bare GaAs(110)
functional: HSE06//r2SCAN+rVV10
remark: a thin slab's edges, which may be those of its other face
valence band edge energy on the absolute vacuum scale: -5.33 eV
conduction band edge position with respect to the vacuum level: -4.00 eV

bare β-Si3N4(0001)
functional: r2SCAN+rVV10
remark: the surface is metastable, as it has a lower form; a thin slab's edges, which may be those of its other face
valence band maximum relative to the vacuum level: -6.19 eV
conduction band minimum relative to the vacuum level: -3.34 eV

bare MgO(100)
functional: HSE06+D3(BJ)//r2SCAN+rVV10
remark: a thin slab's edges, which may be those of its other face
valence band maximum relative to the vacuum level: -6.11 eV
conduction band minimum relative to the vacuum level: -1.22 eV

free-standing monolayer GeSe (puckered)
functional: rev-vdW-DF2
remark: such values missed their lab check
VBM w.r.t. vacuum: -4.71 eV

monolayer MoSe2
functional: r2SCAN+rVV10
remark: a thin slab's edges, which may be those of its other face
valence band maximum relative to the vacuum level: -5.58 eV
conduction band minimum relative to the vacuum level: -4.01 eV

free-standing monolayer MoSi2N4
functional: dielectric-dependent range-separated hybrid r2SCAN
remark: such values missed their lab check
VBM w.r.t. vacuum: -6.03 eV

fluorinated monoclinic HfO2(-111), with 18.3 F per nm²
functional: r2SCAN+rVV10
remark: the surface is metastable, as it has a lower form; a thin slab's edges, which may be those of its other face
valence band edge energy on the absolute vacuum scale: -9.66 eV
conduction band edge position with respect to the vacuum level: -4.52 eV

α-quartz SiO2(0001) with 9.7 F per nm²
functional: r2SCAN+rVV10
remark: this level lies at the slab's back; a thin slab's edges, which may be those of its other face
valence band edge energy on the absolute vacuum scale: -9.33 eV

bare wurtzite ZnO(10-10)
functional: HSE06//r2SCAN+rVV10
remark: a thin slab's edges, which may be those of its other face
valence band edge energy on the absolute vacuum scale: -6.70 eV
conduction band edge position with respect to the vacuum level: -4.16 eV